rev-vdW-DF2//r2SCAN+rVV10 predicts that the reaction Hf(NMe2)4 → Hf(NMe2)3* + NMe2* (Hf(NMe2)4 = tetrakis(dimethylamido)hafnium) at a full inhibitor layer of butyltrihydroxysilane (bound by Si(nBu)(OH)3 → SiC4H11O3* + ½ H2; 5.4 per nm²) on bare (110) face of tungsten (supercell area of 1.48 nm²) (remark: not checked against measurements; a surface atom is drawn up, over an unknown barrier; from a constrained structure, not a true saddle; its electronic state is in doubt) has a transition-state energy (relative to the separated reactants) of 12.76 eV, an activation barrier (from the adsorbed state) of 13.25 eV and a shift of the transition-state energy by the inhibitor (inhibited less uninhibited surface, each at its best site) of 15.76 eV.
RPBE//r2SCAN+rVV10 predicts that the reaction Co(iPr-amd)2 → Co(iPr-amd)* + iPr-amd* (Co(iPr-amd)2 = bis(N,N'-diisopropylacetamidinato)cobalt) on bare Ru(0001) (1.57 nm² cell) (remark: r2SCAN+rVV10 missed its lab check on barriers; a higher saddle may lie on the way; crowded by its periodic images) has a transition-state energy (relative to the separated reactants) of 1.01 eV.
rev-vdW-DF2//r2SCAN+rVV10 gives the reaction Ru(EtCp)2 → Ru(EtCp)* + EtCp* (Ru(EtCp)2 = bis(ethylcyclopentadienyl)ruthenium) at a full inhibitor layer of aniline (bound by aniline → aniline*; 3.3 per nm²) on HfO2 (amorphous, 6.7 surface F per nm²) (supercell area of 1.19 nm²) (remark: not checked against measurements; from a constrained structure, not a true saddle; one patch of a glass that a learned potential made; the slab has a lower form) a transition-state energy (relative to the separated reactants) of 3.88 eV and an activation barrier (from the adsorbed state) of 4.63 eV.
rev-vdW-DF2//r2SCAN+rVV10 predicts that the reaction [C6H6N]* + HfCl4 → Cl* + [C6H6N]HfCl3* at a full inhibitor layer of aniline (bound by aniline → C6H6N* + ½ H2; 3.7 per nm²) on bare (110) face of copper (supercell area of 1.08 nm²) (remark: not checked against measurements; the top may be a constrained point on the way into the layer) has a transition-state energy (relative to the separated reactants) of 0.28 eV and an activation barrier (from the adsorbed state) of 0.76 eV.
r2SCAN+rVV10 gives the reaction CCTBA → Co2(CO)5(C6H10)* + CO (CCTBA = dicobalt hexacarbonyl tert-butylacetylene) at a full inhibitor layer of (dimethylamino)trimethylsilane (bound by SiMe3(NMe2) + H* → SiC3H9* + C2H7N; 2.8 per nm²), less one molecule per cell, on amorphous SiO2 with 4.1×10¹⁴ OH/cm² (supercell area of 1.45 nm²) (remark: not checked against measurements; from a constrained structure, not a true saddle; one patch of a glass that a learned potential made; the slab has a lower form) a transition-state energy (relative to the separated reactants) of 0.78 eV, an activation barrier (from the adsorbed state) of 1.63 eV and a shift of the transition-state energy by the inhibitor (inhibited less uninhibited surface, each at its best site) of 0.09 eV.
optB88-vdW//r2SCAN+rVV10 predicts that the reaction [C3H4F3S]* + MoCl5 → Cl* + [C3H4F3S]MoCl4 at a full inhibitor layer of CF3C2H4SH (bound by CF3C2H4SH → C3H4SF3* + ½ H2; 5.6 per nm²) on clean (100)-oriented TiN surface (supercell area of 1.78 nm²) (remark: not checked against measurements; the top may be a constrained point on the way into the layer) has a transition-state energy (relative to the separated reactants) of 3.52 eV.